First-principles data

Crystal & Space group & System & Functional & Remark & Result \\
\hline
manganese phosphorus trisulfide & C2/m & atomically thin sheet, 2 layers & rVV10 & not the ground state & ionization potential 5.41 eV \\
NiTh & - & (100)-oriented slab, about 14 Å thick, with Zr for the outermost Th & LDA & - & density of states within about 0.2 eV of the Fermi energy 1.053 states/eV per atom \\
Al3As2Ga2In3P6 & P1 & - & r²SCAN & - & ΔHf -0.52 eV/atom \\
AsIn8N7 & Cm & substitutional Zn on the In site (Zn_In) (site 8 of 8), 6.25% Zn & PBE & - & density of states within about 0.4 eV of the Fermi energy 0.060 states/eV per atom \\
In3GaSe4 & Pm & sheet, 1 layer & r2SCAN+D4 & doubtful & electron affinity 4.27 eV \\
CuPt-ordered Ga2PAs & R3m & (11-20) surface, 4.0 Å film & PBE & - & average nearest-neighbor distance ⟨dNN⟩ 2.349 angstrom; extent of the slab's atomic coordinates along the surface normal 2.619 angstrom; minimum atomic pair distance r_min 2.310 angstrom \\
(11-20) lanthanum yttrium oxide surface & P3m1 & 3.8 Å film & PBE & - & electron affinity 1.51 eV \\
(11-20) cobalt aluminide surface & R-3m & 8.1 Å film & PBE & - & net magnetization 0.36 μB per atom \\